1. LiIn3 (I4/mmm): HISS lowest zone-center optical phonon frequency (negative if imaginary) 62.78 1/cm